First-principles data

Within LDA, face-centered cubic silver is found to have a density of states within about 0.2 eV of the Fermi level of 0.276 states/eV per atom and a mean Fermi velocity of 13.87 10⁵ m/s.
monoclinic Ge7Si (C2/m, no. 12) was studied in PBEsol, where its formation energy equals 0.0 eV per atom.
Within PBEsol, a (10-10) film of Li3LaBi2 (about 12 Å thick, with In for the outermost Li) is found to have a density of states within about 0.2 eV of the Fermi level of 0.358 states/eV per atom.
Within LDA, a (100) slab of tetragonal MgZnF4 (P-42_1m, no. 113) (thickness t = 7.1 Å) (remark: doubtful: it includes the strain energy of another functional's geometry) is found to have a surface energy of 0.9 J/m².
Within PBE+U, neutral interstitial hydrogen in tetragonal AgInCr2O8 (I-4, no. 82) (24-atom simulation cell) is found to have a theoretical gap between filled and empty levels of 0.197 eV.
SnC3Si12 (I-4m2) was studied in PET-OMAD-S (machine-learned potential), where its highest zone-centre vibration of the computed cell equals 678.6 cm⁻¹ and its energy of mixing from SnSi3 and CSi3 in the P-4m2 structure equals 116.5 meV/atom.
Within r2SCAN, a nitrogen substitutional on oxygen (4-fold site) in monoclinic H2FeSO5 (C2/c, no. 15) (1/20 substitution) is found to have a net spin moment of the cell of 17 μB and a largest spin moment on one atom of 3.916 μB.
A (11-20) slab of rhombohedral CaGa2Sb2 (R-3m, no. 166) (thickness t = 8.7 Å) was studied in rSCAN (remark: doubtful: it includes the strain energy of another functional's geometry), where its surface energy equals 0.6 J/m².
Within r2SCAN+rVV10+SOC, trigonal Cd6SeS5 (P31m, no. 157) is found to have a hole mass (harmonic mean over directions) of 0.411 m_e.
A (001) slab of tetragonal NiAl4 (I4/m, no. 87) (thickness t = 3.9 Å) was studied in PBE, where its work function equals 4.2 eV.
The (110) surface of zinc-blende GaAs (F-43m) (18.3 Å film) was studied in PBEsol (remark: doubtful: it includes the strain energy of another functional's geometry), where its surface energy equals 0.7 J/m². In the lab, it shows a surface energy of 0.76 J/m² ((110) face, fracture surface energy).
Within MACE-MPA-0 (machine-learned potential), monoclinic HfGeZrTiO8 (P2, no. 3) is found to have a shear modulus (Hill average) of 45.86 GPa, a Young's modulus (Hill average) of 126.1 GPa, a highest zone-centre vibration of the computed cell of 771.1 cm⁻¹, a Poisson's ratio (Hill average) of 0.375, a longitudinal speed of sound in a polycrystal of 6.425 km/s and a transverse speed of sound in a polycrystal of 2.873 km/s.